Ga2InSc3N6 (P3m1) by PET-OMAD-S (machine-learned potential) -> mean atomic volume 13.4 A^3/atom
ordered Zr0.2Ti0.8N (I4/m), uniaxial strain ε = -1.2% along [100] by PET-MAD-S 1.6 (machine-learned potential) -> mean atomic volume 10.1 A^3/atom